Computed values

Within optB86b-vdW, two parallel GaSe layers in AbbA AbbA registry (-2% equibiaxial strain, bottom-up stacking notation, uppercase anions) (remark: not checked against measurements; sensitive to the choice of valence shells) is found to have a ΔE<sub>stack</sub> w.r.t. AbbA BccB of 63.76 meV per unit cell and a vertical separation between the closest atomic planes of neighboring layers of 3.848 Å.